First-principles data

r2SCAN-D4/SMD//B3LYP-D4 with no outer waters predicts that the solution-phase exchange [SiO(OH)₃]⁻ + C₂H₆O₂ ⇄ [SiO(C₂H₅O₂)(OH)₂]⁻ + H₂O (solvent: water) (ligand, in any protonation state: ethylene glycol) (remark: not checked against measurements, and ωB97M-V/SMD's mean absolute error on binding constants is 8.1 log units) has a base-10 logarithm of the equilibrium constant at 25 °C of 0.7.